DFT results

* gallium arsenide (GaAs), H_i-S_As associate, charge +1, spin 1/2, about C3v symmetry, nucleus: As with 4 Ga at 2.42 to 2.45 Å, 4.57 Å from the atom with the most spin, mean of 3 alike: DD-PBE0 on HSE06 geometries (remark: this charge is never the stable one; the isotropic part lacks core polarization) isotropic ⁷⁵As hyperfine coupling a 19.0 MHz, axial ⁷⁵As hyperfine coupling b (A∥ = a + 2b) 14.3 MHz